Within r2SCAN+rVV10, the band of the skeletal bend at C bonded to Mo and O (mixed with the skeletal bend at Mo bonded to five C and four Cu; the 3rd highest in wavenumber of 3 such; 3 modes per cell) at the reacting site after the step Mo(CO)6 → Mo(CO)5* + CO* on bare Cu(111) surface (0.9 nm² cell) (remark: such values missed their lab check in r2SCAN+rVV10; the product may have lower forms) is found to have a ν̃_harm of the band's lowest-wavenumber component of 342 cm⁻¹ and an upper end of the band's harmonic frequency range of 369 cm⁻¹.
Within r2SCAN+rVV10, the band of the Si-O stretch of OH bonded to Si (2 modes per cell) at the reacting site after the step Al-O-H* + Hf(NMe2)4 → Al-O-Hf(NMe2)3* + HNMe2 (earlier: AlMe3 monomer binds at O-H and loses Me as CH4, then H2O replaces the grafted group's Me with OH, releasing CH4 (twice)) on hydroxylated (101) face of α-cristobalite SiO2 with 4.9 OH nm⁻² present as single silanols (1.6 nm² cell) (remark: such values missed their lab check in r2SCAN+rVV10; the product may have lower forms) is found to have a ν̃_harm of the band's lowest-wavenumber component of 960 cm⁻¹ and an upper end of the band's harmonic frequency range of 977 cm⁻¹.
The band of the bend of GeH bonded to three Si (2 modes per cell) at the reacting site after the step O-H* + MoO2Cl2 → O-MoO2Cl* + HCl on Si0.5Ge0.5(100) surface with OH on the dimer Si and H on the dimer Ge, in a zigzag pattern along each row (1.2 nm² cell) was studied in r2SCAN+rVV10 (remark: one random arrangement of the alloy; the product may have lower forms), where its ν̃_harm of the band's lowest-wavenumber component equals 562 cm⁻¹ and its upper end of the band's harmonic frequency range equals 566 cm⁻¹.
The band of the rock of CH3 bonded to N (mixed with the N-C stretch of CH2 bonded to C and N; the higher in wavenumber of 2 such; 2 modes per cell) at the reacting site after the step Ge-H* + Hf(NEtMe)4 → Ge-Hf(NEtMe)3* + HNEtMe on Ge(100)-(2×1) with the dangling bond of each dimer atom saturated by H (1.3 nm² cell) was studied in r2SCAN+rVV10 (remark: the product may have lower forms), where its ν̃_harm of the band's lowest-wavenumber component equals 1240 cm⁻¹, its upper end of the band's harmonic frequency range equals 1257 cm⁻¹, its harmonic vibrational frequency for an electric field normal to the surface equals 1241 cm⁻¹ and its IR frequency in the harmonic approximation, with the E-field along the surface equals 1255 cm⁻¹.
Within r2SCAN+rVV10, the band of the rock of CH3 bonded to Si (the highest in wavenumber of 3 such; 3 modes per cell) at the reacting site after the step SiMe3(NMe2) → SiMe3* + NMe2* on Mo(110)-(2×1)-O surface, 0.5 ML O in threefold hollows (1.1 nm² cell) (remark: such values missed their lab check in r2SCAN+rVV10; the product may have lower forms) is found to have a ν̃_harm of the band's lowest-wavenumber component of 841 cm⁻¹ and an upper end of the band's harmonic frequency range of 853 cm⁻¹.
The band of the wag of NH2 bonded to Hf and Si (mixed with the Si-N stretch of NH bonded to Hf and Si; the higher in wavenumber of 2 such; 2 modes per cell) at the reacting site after the step N-H* + N-HfCl3* → (N)2HfCl2* + HCl (earlier: HfCl4 binds at N-H and loses Cl as HCl) on β-Si3N4(0001) with NH2 and NH coverages of 6.0 and 6.0 nm⁻² (1.5 nm² cell) was studied in r2SCAN+rVV10 (remark: such values missed their lab check in r2SCAN+rVV10; the product may have lower forms), where its ν̃_harm of the band's lowest-wavenumber component equals 869 cm⁻¹, its upper end of the band's harmonic frequency range equals 888 cm⁻¹, its harmonic vibrational frequency for an electric field normal to the surface equals 881 cm⁻¹ and its IR frequency in the harmonic approximation, with the E-field along the surface equals 872 cm⁻¹.
Within r2SCAN+rVV10, the band of the bend of OH bonded to two Hf (the 3rd highest in wavenumber of 7 such; 2 modes per cell) at the reacting site before the step O-H* + O-Hf(OH)3* → (O)2Hf(OH)2* + H2O (earlier: HfCl4 binds at O-H and loses Cl as HCl, then H2O replaces the grafted group's Cl with OH, releasing HCl (three times)) on hydroxylated (-111)-oriented monoclinic HfO2 surface with 2.3 × 10¹⁴ terminal and 2.3 × 10¹⁴ bridging OH per cm² (1.3 nm² cell) (remark: such values missed their lab check in r2SCAN+rVV10) is found to have a ν̃_harm of the band's lowest-wavenumber component of 832 cm⁻¹ and an upper end of the band's harmonic frequency range of 836 cm⁻¹.
Within r2SCAN+rVV10, the band of the antisymmetric Al-N stretch of NH bonded to three Al (9 modes per cell) on AlN(10-10) with NH2 and H coadsorbed one per site on all first-layer Al and N atoms respectively (0.9 nm² cell) is found to have a ν̃_harm of the band's lowest-wavenumber component of 649 cm⁻¹ and an upper end of the band's harmonic frequency range of 684 cm⁻¹.
The band of the rock of CH3 bonded to Al (the higher in wavenumber of 2 such; 2 modes per cell) at the reacting site before the step O-H* + O-AlMe2* → (O)2AlMe* + CH4 (earlier: AlMe3 monomer binds at O-H and loses Me as CH4) on amorphous InGaZnO4 with 6.9 OH per nm² (1.2 nm² cell) was studied in r2SCAN+rVV10 (remark: such values missed their lab check in r2SCAN+rVV10; one small patch, and a learned potential made the glass; noisy force constants), where its ν̃_harm of the band's lowest-wavenumber component equals 695 cm⁻¹, its upper end of the band's harmonic frequency range equals 708 cm⁻¹, its harmonic vibrational frequency for an electric field normal to the surface equals 708 cm⁻¹ and its IR frequency in the harmonic approximation, with the E-field along the surface equals 701 cm⁻¹.
Within r2SCAN+rVV10, the band of the rock of GeH3 bonded to Si (mixed with the motion of the slab's own bonds; 4 modes per cell) at the reacting site after the step Ge2H6(g) → GeH3* + GeH3* (at two neighbouring top atoms (bare Si and bare Si)) on Si(111) covered with hydrogen except at the reacting site (1.2 nm² cell) (remark: the product may have lower forms; less sure, as it couples to atoms that were held) is found to have a ν̃_harm of the band's lowest-wavenumber component of 466 cm⁻¹ and an upper end of the band's harmonic frequency range of 481 cm⁻¹.
Within r2SCAN+rVV10, the band of the bend of CH bonded to two C and Ru (mixed with the C-C stretch of CH bonded to two C and Ru; the 4th highest in wavenumber of 6 such; 6 modes per cell) at the reacting site after the step Ru(EtCp)2 → C14H17Ru* + H* (Ru(EtCp)2 dissociates at a C-H bond of an ethyl's CH3) on iridium(111) carrying a quarter monolayer of oxygen in fcc hollows, (2×2) (1.0 nm² cell) (remark: such values missed their lab check in r2SCAN+rVV10; the product may have lower forms) is found to have a ν̃_harm of the band's lowest-wavenumber component of 1031 cm⁻¹ and an upper end of the band's harmonic frequency range of 1068 cm⁻¹.
The band of the antisymmetric C-H stretch of CH3 bonded to N (the lower in wavenumber of 2 such; 2 modes per cell) at the reacting site before the step O-H* + O-SiMe2(NMe2)* → (O)2SiMe2* + HNMe2 (earlier: SiMe2(NMe2)2 binds at O-H and loses NMe2 as HNMe2) on hydroxylated α-Al2O3(0001) slab bearing 15.3 bridging OH per square nanometer of surface (1.4 nm² cell) was studied in r2SCAN+rVV10 (remark: such values missed their lab check in r2SCAN+rVV10), where its ν̃_harm of the band's lowest-wavenumber component equals 2985 cm⁻¹ and its upper end of the band's harmonic frequency range equals 2996 cm⁻¹.
Within r2SCAN+rVV10, the band of the C-H stretch of CH bonded to two C and W (mixed with the C-H stretch of CH bonded to two C and two W; 2 modes per cell) at the reacting site after the step RuCp2 → Ru(C5H5)* + C5H5* on bare W(110) surface (1.1 nm² cell) (remark: such values missed their lab check in r2SCAN+rVV10; the product may have lower forms) is found to have a ν̃_harm of the band's lowest-wavenumber component of 3139 cm⁻¹ and an upper end of the band's harmonic frequency range of 3159 cm⁻¹.
Within r2SCAN+rVV10, the band of the S-H stretch of weakly hydrogen-bonded SH bonded to three Zn (2 modes per cell) on H2S-covered zinc-blende ZnS(110) (one molecule per topmost Zn, degree of dissociation into SH and H equal to 1/3) (1.2 nm² cell) is found to have a ν̃_harm of the band's lowest-wavenumber component of 2553 cm⁻¹, an upper end of the band's harmonic frequency range of 2586 cm⁻¹, a harmonic vibrational frequency for an electric field normal to the surface of 2572 cm⁻¹ and an IR frequency in the harmonic approximation, with the E-field along the surface of 2566 cm⁻¹.
The band of the antisymmetric deformation of CH3 bonded to Si (mixed with the antisymmetric deformation of CH3 bonded to Ru and Si; 2 modes per cell) at the reacting site before the step SiMe3* → SiMe2* + Me* (earlier: SiMe3(NMe2) dissociates at its bond to NMe2) on bare Ru(0001) (1.0 nm² cell) was studied in r2SCAN+rVV10 (remark: such values missed their lab check in r2SCAN+rVV10), where its ν̃_harm of the band's lowest-wavenumber component equals 1432 cm⁻¹ and its upper end of the band's harmonic frequency range equals 1442 cm⁻¹.
The band of the symmetric C-H stretch of CH3 bonded to Si (3 modes per cell) at the reacting site after the step SiMe3(NMe2) → SiMe3* + NMe2* on bare InAs(110) (1.6 nm² cell) was studied in r2SCAN+rVV10 (remark: the product may have lower forms), where its ν̃_harm of the band's lowest-wavenumber component equals 2981 cm⁻¹ and its upper end of the band's harmonic frequency range equals 3006 cm⁻¹.